Simulation summary

## Ni3(AsO4)2 [Cmce]
r2SCAN+DMFT at 600 K results
fractional character of one magnetic ion type at the poorer band-gap edge from DMFT: 0.00 %

## La5V2O12 [C2]
r2SCAN+DMFT at 600 K results
fractional character of one magnetic ion type at the poorer band-gap edge from DMFT: 27 %

## Mn3N [P6322]
r2SCAN+DMFT at 600 K results
fractional character of one magnetic ion type at the poorer band-gap edge from DMFT: 0.00 %
site-averaged persistent magnetic moment μ_Mn in DMFT: 2.97 μ_B

## O3ScV [Pnma]
r2SCAN+DMFT at 600 K results
fractional character of one magnetic ion type at the poorer band-gap edge from DMFT: 85 %

## Ni5GeO4(BO3)2 [Pmc21]
r2SCAN+DMFT at 600 K results
fractional character of one magnetic ion type at the poorer band-gap edge from DMFT: 0.00 %

## MgMo2O4 [Fd-3m]
r2SCAN+DMFT at 600 K results
fractional character of one magnetic ion type at the poorer band-gap edge from DMFT: 0.00 %

## LiMo2O4 [Imma]
r2SCAN+DMFT at 600 K results
fractional character of one magnetic ion type at the poorer band-gap edge from DMFT: 0.00 %

## Zn2VO4 [P4122], double counting: following, bands: pbesol, kelvin: 600
PBEsol+DMFT at 600 K results
fractional character of one magnetic ion type at the poorer band-gap edge from DMFT: 79 %